According to DFT (r2SCAN), interstitial Au in rhombohedral LaAlO3 (space group R-3c) has a Bader charge of the Au atom (defect charge +3) of 1.04 e, a Bader charge of the Au atom (defect charge +2) of 0.71 e and a Bader charge of the Au atom (defect charge +1) of 0.36 e.
According to DFT (r2SCAN), interstitial Au in zinc-blende CdS (space group F-43m) has a Bader charge of the Au atom (defect charge +1) of 0.02 e.
At the DFT (r2SCAN) level, interstitial gold (Auᵢ) in corundum-type Ga₂O₃ (remark: the guest may have taken a host atom's site) shows a Bader charge of the Au atom (defect charge +5) of 1.73 e, a Bader charge of the Au atom (defect charge +4) of 1.49 e and a Bader charge of the Au atom (defect charge +2) of 0.92 e.